When C10H9N3OS (P-1, #2) is calculated with r2SCAN+rVV10, the elastic constant (C44) is 4.2 GPa, the elastic constant (C55) is 7.8 GPa, the elastic constant (C66) is 4.7 GPa, the elastic constant (C14) is -0.3 GPa, the elastic constant (C15) is -2.1 GPa and the elastic constant (C16) is 4.0 GPa.
We ran r²SCAN on Sr2Cu3O5 (Cmmm) and found that its elastic constant (C11) is 282 GPa, its elastic constant (C12) is 139 GPa, its elastic constant (C13) is 38.5 GPa, its elastic constant (C22) is 292 GPa, its elastic constant (C23) is 45.0 GPa and its elastic constant (C33) is 138 GPa.
When V5Mn4Pd (P4/mmm, #123) is calculated with r²SCAN, the elastic constant (C11) is 170 GPa, the elastic constant (C12) is 38.7 GPa, the elastic constant (C13) is 80.4 GPa, the elastic constant (C33) is 171 GPa, the elastic constant (C44) is 82.9 GPa and the elastic constant (C66) is 76.0 GPa.
We ran r²SCAN on LaYMn2Si4 (Pm, #6) and found that its elastic constant (C11) is 198 GPa, its elastic constant (C12) is 45.9 GPa, its elastic constant (C13) is 39.6 GPa, its elastic constant (C22) is 169 GPa, its elastic constant (C23) is 57.7 GPa and its elastic constant (C33) is 165 GPa.
We ran r²SCAN on SrPdAu11 (C2/m) and found that its elastic constant (C46) is -3.4 GPa.
When La2Pd4InAl (P-3m1, #164) is calculated with r²SCAN, the elastic constant (C11) is 148 GPa, the elastic constant (C12) is 80.8 GPa, the elastic constant (C13) is 60.4 GPa, the elastic constant (C33) is 109 GPa, the elastic constant (C44) is 28.4 GPa and the elastic constant (C14) is 3.4 GPa.
We ran r2SCAN+rVV10 on C15H10N4 (P-1, #2) and found that its elastic constant (C11) is 14.5 GPa, its elastic constant (C12) is 2.4 GPa, its elastic constant (C13) is 9.6 GPa, its elastic constant (C22) is 17.8 GPa, its elastic constant (C23) is 4.6 GPa and its elastic constant (C33) is 42.8 GPa.
We ran r²SCAN on SrScAsO (Pmc2_1, #26) (remark: elastically unstable) and found that its elastic constant (C44) is 22.9 GPa, its elastic constant (C55) is 21.4 GPa and its elastic constant (C66) is -3.7 GPa.
We ran r2SCAN+rVV10 on C4H6ClN3Zn (P2_1/c, #14) and found that its elastic constant (C44) is 21.2 GPa, its elastic constant (C55) is 11.5 GPa, its elastic constant (C66) is 8.2 GPa, its elastic constant (C15) is 3.2 GPa, its elastic constant (C25) is -4.9 GPa and its elastic constant (C35) is 2.2 GPa.
When lithium ozonide (Imm2, #44) is calculated with r²SCAN, the elastic constant (C44) is 20.5 GPa, the elastic constant (C55) is 22.6 GPa and the elastic constant (C66) is 20.2 GPa.
When Ca6Cr2N6H (R-3, #148) is calculated with r²SCAN, the elastic constant (C11) is 188 GPa, the elastic constant (C12) is 48.9 GPa, the elastic constant (C13) is 50.3 GPa, the elastic constant (C33) is 176 GPa, the elastic constant (C44) is 69.6 GPa and the elastic constant (C14) is 0.3 GPa.
When La8As5P (I-4, #82) is calculated with r2SCAN+rVV10, the elastic constant (C11) is 130 GPa, the elastic constant (C12) is 42.7 GPa, the elastic constant (C13) is 37.4 GPa, the elastic constant (C33) is 125 GPa, the elastic constant (C44) is 28.8 GPa and the elastic constant (C66) is 30.3 GPa.
When La5YTe6 (C2/m, #12) is calculated with r2SCAN+rVV10, the elastic constant (C11) is 94.0 GPa, the elastic constant (C12) is 35.2 GPa, the elastic constant (C13) is 56.0 GPa, the elastic constant (C22) is 94.9 GPa, the elastic constant (C23) is 55.8 GPa and the elastic constant (C33) is 73.2 GPa.
We ran r²SCAN on HfRh6Ga5 (Cmmm, #65) and found that its elastic constant (C44) is 91.6 GPa, its elastic constant (C55) is 86.5 GPa and its elastic constant (C66) is 111 GPa.
When Pd2AuF11 (Ibam, #72) is calculated with r2SCAN+rVV10 (remark: elastically unstable), the elastic constant (C11) is 74.7 GPa, the elastic constant (C12) is 17.7 GPa, the elastic constant (C13) is 32.4 GPa, the elastic constant (C22) is 19.3 GPa, the elastic constant (C23) is 3.4 GPa and the elastic constant (C33) is 53.0 GPa.
We ran r²SCAN on Be2SnGeP4 (I-4) and found that its elastic constant (C16) is 0.3 GPa.
We ran r²SCAN on LiSr2Fe2N3 (C2/c, #15) and found that its elastic constant (C11) is 120 GPa, its elastic constant (C12) is 44.3 GPa, its elastic constant (C13) is 61.2 GPa, its elastic constant (C22) is 172 GPa, its elastic constant (C23) is 45.9 GPa and its elastic constant (C33) is 116 GPa.
When Sc2MnZn (P4/mmm, #123) is calculated with r²SCAN, the elastic constant (C11) is 105 GPa, the elastic constant (C12) is 42.5 GPa, the elastic constant (C13) is 63.2 GPa, the elastic constant (C33) is 93.7 GPa, the elastic constant (C44) is 61.3 GPa and the elastic constant (C66) is 58.2 GPa.
When TmFeO3 (Pnma) is calculated with r2SCAN+U, the elastic constant (C44) is 85.7 GPa, the elastic constant (C55) is 89.0 GPa and the elastic constant (C66) is 122 GPa.
We ran r2SCAN+rVV10 on La6Ge2Sb3Te (C2/m, #12) and found that its elastic constant (C46) is -8.8 GPa.
We ran r²SCAN on VMoB3 (Cmcm, #63) and found that its elastic constant (C44) is 233 GPa, its elastic constant (C55) is 243 GPa and its elastic constant (C66) is 201 GPa.
We ran r²SCAN on Hf3MnRh2 (P4/mmm, #123) and found that its elastic constant (C11) is 275 GPa, its elastic constant (C12) is 156 GPa, its elastic constant (C13) is 121 GPa, its elastic constant (C33) is 325 GPa, its elastic constant (C44) is 63.0 GPa and its elastic constant (C66) is 71.9 GPa.
We ran r²SCAN on Ca2TiO(PO4)2 (Cc, #9) and found that its elastic constant (C44) is 55.8 GPa, its elastic constant (C55) is 58.9 GPa, its elastic constant (C66) is 18.6 GPa, its elastic constant (C15) is -20.4 GPa, its elastic constant (C25) is 9.0 GPa and its elastic constant (C35) is 15.6 GPa.
We ran r²SCAN on LaIr2P (Cmcm, #63) and found that its elastic constant (C44) is 87.2 GPa, its elastic constant (C55) is 106 GPa and its elastic constant (C66) is 67.8 GPa.
We ran r2SCAN+rVV10 on Sr6IrPd (C2/m, #12) and found that its elastic constant (C11) is 42.0 GPa, its elastic constant (C12) is 8.8 GPa, its elastic constant (C13) is 14.6 GPa, its elastic constant (C22) is 26.0 GPa, its elastic constant (C23) is 9.6 GPa and its elastic constant (C33) is 37.4 GPa.
When Ba2Zn(BO3)2 (C2/m, #12) is calculated with r²SCAN, the elastic constant (C11) is 136 GPa, the elastic constant (C12) is 106 GPa, the elastic constant (C13) is 24.5 GPa, the elastic constant (C22) is 270 GPa, the elastic constant (C23) is 61.8 GPa and the elastic constant (C33) is 103 GPa.
When gallium vanadate (C2/m, #12) is calculated with r²SCAN, the elastic constant (C46) is -0.8 GPa.
We ran r²SCAN on Zr3Fe2Si4 (C2/m) and found that its elastic constant (C46) is 0.7 GPa.
When C12H8FeN4S2 (C2/c, #15) is calculated with r2SCAN+rVV10, the elastic constant (C46) is -1.0 GPa.
When Sc3CoNi (Pmmn) is calculated with r²SCAN, the elastic constant (C44) is 22.0 GPa, the elastic constant (C55) is 21.2 GPa and the elastic constant (C66) is 44.7 GPa.
We ran r²SCAN on K6PuO6 (R-3, #148) and found that its elastic constant (C15) is -5.4 GPa.
When Y3GaSi3 (Imm2, #44) is calculated with r²SCAN, the elastic constant (C11) is 198 GPa, the elastic constant (C12) is 64.9 GPa, the elastic constant (C13) is 35.1 GPa, the elastic constant (C22) is 148 GPa, the elastic constant (C23) is 39.9 GPa and the elastic constant (C33) is 208 GPa.